hexagonal intermetallic AcIr3Al2 (space group P6/mmm)
functional: DFT-r2SCAN
density: 13.16 g/cm³
energy above the lowest-energy combination of other phases: 24 meV/atom
cohesive energy of the solid: 6.23 eV atom⁻¹
N(E_F): 0.53 per eV per atom

rhombohedral lithium platinum silicide Li4Pt3Si (space group R32)
functional: r²SCAN+rVV10
density: 9.48 g/cm³
cohesive energy of the solid: 4.42 eV atom⁻¹
N(E_F): 0.28 per eV per atom

tetragonal actinium bismuth telluride AcBiTe (space group P4/nmm)
functional: optB86b-vdW
density: 8.96 g/cm³
energy above the lowest-energy combination of other phases: -80 meV/atom
N(E_F): 0.19 per eV per atom

cubic yttrium dicarbide (space group Pa-3)
functional: DFT-r2SCAN
density: 4.18 g/cm³
energy above the lowest-energy combination of other phases: 376 meV/atom
cohesive energy of the solid: 6.49 eV atom⁻¹
N(E_F): 0.48 per eV per atom
experiment: YC2 (I4/mmm): density = 4.58 g/cm³ (X-ray density); YC2 (tetragonal, I4/mmm): cohesive energy = 6.81 eV per atom (atomization energy from thermochemical data at 298 K)

triclinic zinc platinum oxide Zn2Pt3O8 (space group P-1)
functional: DFT-r2SCAN
density: 9.19 g/cm³
energy above the lowest-energy combination of other phases: 32 meV/atom
cohesive energy of the solid: 4.21 eV atom⁻¹

Na3TlF6 (space group P-3c1)
functional: DFT-r2SCAN
density: 4.47 g/cm³
cohesive energy of the solid: 3.66 eV atom⁻¹

orthorhombic intermetallic LuNiGa2 (space group Cmcm)
functional: DFT-r2SCAN
density: 9.54 g/cm³
energy above the lowest-energy combination of other phases: -44 meV/atom
cohesive energy of the solid: 4.35 eV atom⁻¹
N(E_F): 0.33 per eV per atom

orthorhombic zirconium palladium nitride Zr2PdN (space group Cmcm)
functional: DFT-r2SCAN
density: 8.13 g/cm³
energy above the lowest-energy combination of other phases: 41 meV/atom
cohesive energy of the solid: 6.35 eV atom⁻¹
N(E_F): 0.83 per eV per atom